Computed values

Within DFT (PBE), the (110) surface of NbRh3 (Pm-3m) is found to have a surface energy per unit area of 2.54 J m⁻².
Within DFT (r2SCAN), CaNi<sub>2</sub> (P6<sub>3</sub>/mmc) is found to have an average volume per atom of 15.2 A^3/atom.
Within HSE06+D3, PICl<sub>4</sub> (Pbcm) is found to have a net magnetization of 0.00 Bohr magnetons per atom.
Within r²SCAN+rVV10, PbCdSnF<sub>6</sub> (Cmcm) is found to have a formation energy from the elements of -2.48 eV per atom.
Within r²SCAN+rVV10, the (10-1) surface plane of K<sub>2</sub>ThC<sub>6</sub> (C2/c) is found to have a vacuum work function of 1.94 eV.
MgCuSn (P4/nmm) was studied in DFT (r2SCAN), where its mass per unit volume equals 5.92 g/cm3, its formation energy ΔE<sub>cp</sub> relative to the most competing phases equals 58 meV atom⁻¹, its cohesive energy (E<sub>coh</sub>) equals 3.09 eV per atom and its N(E<sub>F</sub>) equals 0.27 per eV per atom.
Within r²SCAN+U, scaled to measurement, K<sub>2</sub>ZnGe<sub>2</sub>O<sub>6</sub> (C222<sub>1</sub>) is found to have a photoluminescence (PL) emission energy of divalent manganese from r2SCAN with a Hubbard U correction of 2.27 eV.
AgSc<sub>2</sub>PTe<sub>2</sub> (R3m) was studied in r²SCAN+rVV10, where its formation energy from the elements equals -1.11 eV per atom.